Calculated properties

## amorphous InGaZnO4 of low density (4.75 g/cm³), Zn atom (bonded to 4 O; 2.69 Å from the defect) at an O vacancy holding one H (charge -1; as H on metal; the missing O was bonded to 2 In and 1 Ga; nearest metals Ga at 1.8 Å, In at 2.2 Å, Zn at 2.7 Å, Ga at 3.0 Å and In at 3.2 Å)
HSE06 on r2SCAN geometries results
remark: such values missed their lab check; a learned potential made the glass; it may ionize in a larger cell; metals trap two of the electrons, and in HSE06 such forms are almost never as stable as charge +1
⁶⁷Zn quadrupolar coupling constant C_Q: -18.5 MHz